Computed values

1. NaYI4 (P2/m): r2SCAN enthalpy of formation -1.58 eV atom⁻¹
2. triclinic Ag2 Mo2 O7 (P-1): HSE06 net magnetic moment μ 0.00 μB per atom
3. monoclinic Al12 Ga1 N24 Sc11 (Pm), (13-1) slab: r2SCAN surface energy 1.75 J/m2
4. triclinic Ni7 Pd1 Si8 (P-1), (100) slab, spin-restricted: PBEsol surface energy 1.91 J/m2
5. tetragonal Cl1 K2 O1 Rb1 (P4/mbm): r2SCAN+rVV10 enthalpy of formation -1.60 eV atom⁻¹
6. monoclinic La1 N2 (C2/c): HSE06 theoretical bandgap 0.00 eV
7. tetragonal As1 Bi1 In2 (I-42d): PBEsol net magnetic moment μ 0.00 μB per atom
8. triclinic ordered Hf0.25Zr0.75O2 (P-1), (112) slab: r2SCAN electron affinity χ from a semilocal functional 2.92 eV, ionization potential (semilocal DFT) 7.15 eV
9. arsenopyrite-type IrN2, interstitial Cu: r2SCAN change in cell volume induced by one extra copper atom 14.8 Å³, ΔM_tot of the cell on adding one Cu atom 0.00 Bohr magnetons
10. trigonal Hg1 Mg7 O12 Zn4 (P3m1): r2SCANh theoretical electronic band gap E_g with SOC included 2.70 eV, ρ_calc 5.79 g/cc, decomposition energy ΔE_d (compound minus competing phases) 106 meV atom⁻¹
11. triclinic Cu7 K1 S4 (P1): r2SCAN net magnetic moment μ 0.00 μB per atom
12. W7MoS16 (R3m): HSE06+D3 average volume per atom 16.7 Å3/atom
13. orthorhombic ZnSnN2 (Pna21): an optimally tuned hybrid (PBE-based) optimally tuned α_SR 19.3 %, Wannier function spread (tuning orbital) 1.57 Å²
14. orthorhombic Hg1 Mg2 (Pnma): r2SCAN enthalpy of formation -0.23 eV atom⁻¹; vs measured: Hg1 Mg2 (phase not stated): formation enthalpy = -79.9 kJ/mol, or -0.276 eV/atom (298 K, Knudsen effusion mass spectrometry)
15. orthorhombic As2 Cs2 O8 Ti1 (Pnma), (100) slab: r2SCAN anion-site hydrogen adsorption energy ΔE_ads 0.27 eV
16. cubic Au1 Sb1 Sr2 (Fm-3m): r2SCAN+rVV10 ρ_calc 6.82 g/cc, decomposition energy ΔE_d (compound minus competing phases) 16 meV atom⁻¹, atomization energy per atom 3.68 eV atom⁻¹
17. La6Ir2Cu (P-31m): r2SCAN ρ_calc 6.92 g/cc, decomposition energy ΔE_d (compound minus competing phases) 84 meV atom⁻¹, atomization energy per atom 5.06 eV atom⁻¹, D(E_F) 1.05 per eV per atom
18. brownmillerite Ca2FeAlO5: r2SCAN net magnetic moment μ 0.00 μB per atom
19. hcp La (P63/mmc), (10-10) slab: r2SCAN workfunction 2.95 eV; vs measured: La (phase not stated): work function = 3.3 eV (thermionic)
20. TbZrSb (I4/mmm): r2SCAN+rVV10 (remark: 4f moments left out) net magnetic moment μ 0.00 μB per atom
21. PdSnSe (P213): r2SCAN+rVV10 theoretical bandgap 0.00 eV
22. monoclinic Hg1 Na2 Si1 Te4 (C2), (12-1) slab: r2SCAN+rVV10 surface energy 0.32 J/m2
23. Ca2Cu2Sn3 (Cmcm), face: (0 1 1): a learned potential, on slabs that it relaxed and DFT didn't average surface energy of the equilibrium crystal shape from slabs relaxed with a machine-learned potential rather than DFT 0.87 J/m2, Wulff area fraction of the main facet family from slabs relaxed with a machine-learning potential but not with DFT 32 %, flatness of the equilibrium crystal shape from slabs relaxed with a machine-learning potential rather than DFT 1.016, elongation of the Wulff construction from slabs optimized with a machine learning interatomic potential but not with DFT 1.08, Wulff particle sphericity Ψ (surface slabs relaxed by a machine-learning force field, not DFT) 0.96, Wulff area fraction of {011} from slabs relaxed with a machine-learned potential and not with DFT 0.00 %
24. orthorhombic Al24 La1 N32 Sc7 (Cmm2): r2SCANh enthalpy of formation -1.54 eV atom⁻¹
25. tetragonal In2 Sn1 Sr1 Zn1 (I4mm): r2SCAN+rVV10 enthalpy of formation -0.41 eV atom⁻¹
26. rhombohedral Ca8 F48 Ge1 Pt7 (R-3): r2SCAN0 ρ_calc 4.68 g/cc, decomposition energy ΔE_d (compound minus competing phases) 0 meV atom⁻¹
27. tetragonal Ag1 F6 K1 Mg2 (P4/mmm): r2SCAN net magnetic moment μ 0.00 μB per atom
28. orthorhombic ordered Hf0.5Ti0.5O2 (P21212): r2SCAN electron polaron level depth (E_CBM − ε_pol) 1.26 eV, self-trapping energy E_ST for electrons 0.48 eV
29. orthorhombic Cr1 O3 Yb1 (Pnma): r2SCAN+U largest local moment 2.35 Bohr magnetons, net magnetization 0.00 T, magnetic energy difference ΔE = E_other − E_FM (lowest-energy other order) -33 meV per magnetic atom; vs measured: ordered moment = 2.8 μB (for Cr, 4.2 K)
30. orthorhombic Ge1 Te1 (Cmcm), (061) slab: r2SCAN+D4 surface energy 0.23 J/m2
31. CaWO4 (P2/c), (010) surface: r2SCAN ionisation energy 7.73 eV
32. orthorhombic As3 Rh3 Sr2 (Immm), (015) slab: r2SCAN surface energy 0.80 J/m2